Simulation summary

| crystal | space group | method | result |
|---|---|---|---|
| ZrTi2Fe4As4 | Pm | DFT (r2SCAN) | resistivity–mean free path product along the worst axis 84.6 ×10⁻¹⁶ Ω m² |
| RhCo<sub>2</sub>YB<sub>2</sub> | Cmmm, orthorhombic | DFT (r2SCAN) | resistivity–mean free path product along the worst axis 42.3 ×10⁻¹⁶ Ω m² |
| Fe<sub>2</sub>Ce<sub>5</sub>B<sub>6</sub> | R-3m, rhombohedral | DFT (r2SCAN) | resistivity–mean free path product along the worst axis 103 ×10⁻¹⁶ Ω m²; charge-current spin polarization P<sub>j</sub> 22 % |
| Pt<sub>2</sub>MgY<sub>2</sub> | P4/mbm, tetragonal | DFT (r2SCAN) | resistivity–mean free path product along the worst axis 17.8 ×10⁻¹⁶ Ω m² |
| AlAg<sub>5</sub> | Pmmn, orthorhombic | DFT (r2SCAN) | resistivity–mean free path product along the worst axis 11.4 ×10⁻¹⁶ Ω m² |
| TaV2Rh | Ama2 | DFT (r2SCAN) | resistivity–mean free path product along the worst axis 16.1 ×10⁻¹⁶ Ω m² |
| Ga<sub>2</sub>Au<sub>8</sub>Mn | P-1, triclinic | DFT (r2SCAN) | resistivity–mean free path product along the worst axis 15.7 ×10⁻¹⁶ Ω m²; charge-current spin polarization P<sub>j</sub> 4 % |
| SnIn<sub>7</sub>Mg<sub>4</sub> | P-1, triclinic | DFT (r2SCAN) | resistivity–mean free path product along the worst axis 13.1 ×10⁻¹⁶ Ω m² |
| Rh3IrPt4 | C2/m | DFT (r2SCAN) | resistivity–mean free path product along the worst axis 4.83 ×10⁻¹⁶ Ω m² |
| AlRu<sub>4</sub>Zr<sub>3</sub> | R-3m, rhombohedral | DFT (r2SCAN) | resistivity–mean free path product along the worst axis 17.4 ×10⁻¹⁶ Ω m² |
| ZnNi<sub>10</sub>P<sub>3</sub> | P-3m1, trigonal | DFT (r2SCAN) | resistivity–mean free path product along the worst axis 35.8 ×10⁻¹⁶ Ω m² |
| AlY<sub>4</sub>Te<sub>3</sub> | Cmmm, orthorhombic | r2SCAN+rVV10 | resistivity–mean free path product along the worst axis 28.3 ×10⁻¹⁶ Ω m² |
| SnAuSr | P-6m2, hexagonal | DFT (r2SCAN) | resistivity–mean free path product along the worst axis 33.2 ×10⁻¹⁶ Ω m² |
| AlNi<sub>5</sub>Sc<sub>12</sub> | Immm, orthorhombic | DFT (r2SCAN) | resistivity–mean free path product along the worst axis 37.4 ×10⁻¹⁶ Ω m² |
| Al<sub>3</sub>IrSc<sub>2</sub> | R-3m, rhombohedral | DFT (r2SCAN) | resistivity–mean free path product along the worst axis 14.0 ×10⁻¹⁶ Ω m² |
| In<sub>16</sub>Co<sub>3</sub>Zr<sub>4</sub> | P4/mmm, tetragonal | DFT (r2SCAN) | resistivity–mean free path product along the worst axis 34.7 ×10⁻¹⁶ Ω m² |